Calculated properties

formula	system	functional	remark	intensity-weighted mean harmonic frequency [cm-1]
a-SiO2 with 4.1 surface OH sites per nm²	band of the O-C stretch of CH3 bonded to O (mixed with the Si-O stretch of O bonded to Hf and Si; the 3rd highest in wavenumber of 3 such; 2 modes per cell) at the reacting site before the step O-H* + O-Hf(OMe)3* → (O)2Hf(OMe)2* + MeOH (earlier: Hf(OMe)4 monomer binds at O-H and loses OMe as MeOH), cell area 1.5 nm²	rev-vdW-DF2	such values missed their lab check in r2SCAN+rVV10; one small patch, and a learned potential made the glass	1007